{"formula": "BaSr₃Zn₄O₈", "sg": "Pm", "xc": "DD-RSH-CAM+SOC", "calculated band gap [eV]": 5.33}
{"formula": "Hf₃Ti₂In", "sg": "Cmmm", "xc": "hybrid DFT (HSE06)", "remark": "without LO-TO splitting", "top optical phonon [cm⁻¹]": 255}
{"formula": "AlBP₂", "sg": "P3m1", "case": "at 2.5 GPa", "xc": "LC-ωPBE", "volume [Å³ per atom]": 15.2}
{"formula": "Ga₂BiSb", "sg": "P-4m2", "xc": "LAK", "remark": "doubtful: it includes the strain energy of another functional's geometry", "energy of mixing from GaSb and GaBi in the F-43m structure [meV/atom]": 6.941}